First-principles data

formula, space group, case, functional, remark, result
rhodium silicide RhSi, "Pnma, no. 62", "iridium diffusing by the vacancy mechanism, on Rh's site, paired with a vacancy of Rh, axes b < a < c, rich limits set by the pure elements or spontaneous vacancies, ignoring other compounds", RPBE on r2SCAN geometries, the same calculation in r2SCAN missed its lab check; diffusion in real samples may be far faster, "activation energy of diffusion with equilibrium vacancies, Rh-rich 5.34 eV; activation energy of diffusion with equilibrium vacancies, Si-rich 3.76 eV"
hafnium boride HfB2, "P6/mmm, no. 191", "tantalum diffusing by the vacancy mechanism, on Hf's site, paired with a vacancy of Hf", optB86b-vdW on r2SCAN geometries, not checked against measurements; may not be converged with the cell's size, "vacancy–solute binding energy, positive for attraction 0.35 eV"
"aqueous conversion of [TaO(H2SiO4)(OH)3(H2O)]²⁻ (distorted octahedral, singlet, ligand bound by 1 O, protonated at O ×2) to [TaO(H3SiO4)(OH)4]²⁻ (octahedral, singlet, ligand bound by 1 O, protonated at O ×3)", -, "balanced by liquid water; ligand, in any protonation state: silicate", LC-ωPBE-D3(BJ)/SMD//B3LYP-D4 with no outer waters, not checked against measurements, "standard Gibbs energy change (ΔG°, 25 °C) -6.5 kJ/mol"
"Ge interstitial in hydrogenated amorphous silicon (a-Si:H, 10 at.% H)", -, "charge 0, mean over cells' lowest sites", HSE06 on r2SCAN geometries, not checked against measurements; a learned potential made the glass, E_sol (ref. free Ge atom) -4.01 eV